First-principles data

When titanium diselenide (0001) grown on cubic cadmium sulfide (110) is calculated with r2SCAN+rVV10 (remark: this method failed a lab check: work of separation), the interface separation energy is 0.244 J/m².

We ran r2SCAN+rVV10 on SrHg (110) grown on Ba2ZnN2 (001) (remark: this method failed a lab check: work of separation) and found that its interface separation energy is 0.696 J/m².

When cubic zirconia (111) grown on germanium (111) is calculated with r2SCAN+rVV10, the interface separation energy is 0.828 J/m², the minimum distance across the interface d_min is 1.92 Å and the dipole potential step across the interface is -0.534 eV.

We ran r2SCAN+rVV10 on dimolybdenum nitride (001) grown on Nb2Se9 (001) (remark: this method failed a lab check: work of separation) and found that its interface separation energy is 2.41 J/m².

We ran r2SCAN+rVV10 on RbHoSe2 (10-14) grown on indium phosphide (110) and found that its interface separation energy is 0.649 J/m², its minimum distance across the interface d_min is 2.72 Å and its dipole potential step across the interface is -1.17 eV.

We ran r2SCAN+rVV10 on Cu3Au (110) grown on tantalum (110), lattice match 2 and found that its interface separation energy is 4.00 J/m², its minimum distance across the interface d_min is 2.60 Å and its work function difference (Cu3Au minus Ta) is -0.298 eV.

We ran r2SCAN+rVV10 on hafnium ditelluride (0001) grown on molybdenum (111) and found that its interface separation energy is 1.51 J/m², its minimum distance across the interface d_min is 2.60 Å and its work function difference (HfTe2 minus Mo) is 0.785 eV.

We ran r2SCAN+rVV10 on rhenium (10-11) grown on copper (110), lattice match 3 and found that its interface separation energy is 3.95 J/m², its minimum distance across the interface d_min is 2.40 Å and its work function difference (Re minus Cu) is 0.602 eV.

When TmAu (110) grown on silicon disulfide (110), lattice match 2 is calculated with r2SCAN+rVV10 (remark: this method failed a lab check: work of separation), the interface separation energy is 0.571 J/m².

We ran r2SCAN+rVV10 on F-43m AlSb(110) on Pnnm In4Te3(010) and found that its interface separation energy is 0.485 J/m², its minimum distance across the interface d_min is 2.66 Å and its dipole potential step across the interface is 0.189 eV.

When P-3m1 HfS2(0001) on P63/mmc CuScO2(10-10) is calculated with r2SCAN+rVV10, the interface separation energy is 0.344 J/m², the minimum distance across the interface d_min is 2.94 Å and the dipole potential step across the interface is 0.184 eV.

When rubidium calcium fluoride (110) grown on copper germanium selenide (010) is calculated with r2SCAN+rVV10, the interface separation energy is 0.694 J/m², the minimum distance across the interface d_min is 1.86 Å and the dipole potential step across the interface is -1.57 eV.

We ran r2SCAN+rVV10 on Fm-3m TaN(100) on I-4 Ni3P(110) and found that its interface separation energy is 3.02 J/m², its minimum distance across the interface d_min is 2.55 Å and its work function difference (TaN minus Ni3P) is -1.56 eV.

We ran r2SCAN+rVV10 on aluminum fluoride (0001) grown on hexagonal molybdenum ditelluride (0001) and found that its interface separation energy is 0.183 J/m², its minimum distance across the interface d_min is 3.19 Å and its dipole potential step across the interface is 0.0761 eV.

When cubic zinc sulfide (110) grown on dysprosium oxide (110) is calculated with r2SCAN+rVV10, the interface separation energy is 1.48 J/m², the minimum distance across the interface d_min is 1.94 Å and the dipole potential step across the interface is 2.62 eV.

We ran r2SCAN+rVV10 on PdCoO2 (01-12) grown on rhodium monotelluride (10-10) and found that its interface separation energy is 0.812 J/m², its minimum distance across the interface d_min is 2.52 Å and its work function difference (PdCoO2 minus RhTe) is 0.319 eV.